Compound	Symmetry	System	Functional	m_Ir at the TS [μ_B]	Defect relaxation volume in the saddle-point configuration [Å3]	d_min(Ir-Hf) at the TS [angstrom]
Hf	P63/mmc	Ir migration by the vacancy mechanism, on Hf's site, paired with a vacancy of Hf	DFT-r2SCAN	0	-13.6	2.54